DFT results

At the r²SCAN+SOC level, the Hf-Cu-Zn compound Hf5CuZn4 in #123 (remark: doubtful: it includes the strain energy of another functional's geometry) shows an energy of formation of -0.20 eV/atom.

According to PBEsol+D3(BJ), LaLuB4C4 in P4/m (remark: doubtful: it includes the strain energy of another functional's geometry) has an energy of formation of -0.43 eV/atom.

At the PBEsol level, Sc10SnSiSe8 in #83 shows an energy of formation of -1.50 eV/atom.

According to rVV10, Y4Ni2Si3Ge in #8 (remark: doubtful: it includes the strain energy of another functional's geometry) has an energy of formation of -0.74 eV/atom.

At the HSE06 level, RbAuTe (rubidium gold telluride) in #194 (remark: doubtful: it includes the strain energy of another functional's geometry) shows an energy of formation of -0.74 eV/atom.

At the vdW-DF3-opt2 level, the Ti-V-Mo compound TiV6Mo5 in #65 (remark: doubtful: it includes the strain energy of another functional's geometry) shows an energy of formation of -0.10 eV/atom.

According to SevenNet-l3i5+D3(BJ) (machine-learned potential), KNa3Nb4O12 (potassium sodium niobium oxide) in #229 has an energy of formation of -2.44 eV/atom.

According to PET-OMAD-S+D3(BJ) (machine-learned potential), BaCuAs (barium copper arsenide) in #198 has an energy of formation of -0.70 eV/atom.